Formula & Symmetry & System & Functional & WF [eV] \\
\hline
Hf$_{5}$NiSn$_{3}$ & P6$_{3}$/mcm & (11-22) facet, ISPIN = 1 & PBEsol & 4.01 \\
YIrSi & Pnma & (201) facet & r²SCAN & 3.57 \\
PrRhSi$_{2}$ & Cmcm & (100) facet & r²SCAN & 3.98 \\
YNb$_{4}$S$_{8}$ & P6$_{3}$/mmc & (0001) facet & r²SCAN & 2.73 \\
La2RhGe3 & P6/mmm & (20-21) surface & r²SCAN & 3.52 \\
titanium tritelluride & P2$_{1}$/m & (100) facet & rev-vdW-DF2 & 4.88 \\
TaNb$_{2}$Si$_{2}$ & P4/mbm & (221) facet & r²SCAN & 4.31 \\
C15 YNi$_{2}$ & - & (331) facet, ISPIN = 1 & r²SCAN & 3.32 \\
Ti3O2 & R-3c & (10-14) surface & r²SCAN & 2.98 \\
Fe$_{3}$GaSn$_{2}$ & P6/mmm & (20-21) facet & r²SCAN & 4.37 \\
Heusler Ru$_{2}$TaGa & - & (110) facet & r²SCAN+rVV10 & 4.65 \\
W$_{2}$Si & I4/mcm & (112) facet & r²SCAN & 4.29 \\